Simulation summary

CrNiSi2 [P21]
functional: r2SCAN meta-GGA
volume: 11 Å^3/atom

TaFe4P2 [P42/mnm, tetragonal]
functional: r2SCAN meta-GGA
magnetocrystalline anisotropy field from self-consistent r2SCAN calculations: -0.9 T
self-consistent r2SCAN magnetic hardness parameter: 0.00
(BH)max upper limit (r2SCAN, self-consistent): 0 kJ/m³
magnetic polarization (J = μ_0M) from r2SCAN: 1.18 T

alpha-Fe, (110) slab
functional: r2SCAN meta-GGA
work function φ: 4.9 eV
experiment: work function 5.05 eV (bcc, single crystal, (110) face)

Mg3Be2SiON4 [P3m1]
functional: GW (G0W0 from r2SCAN)
theoretical band gap Eg: 6.3 eV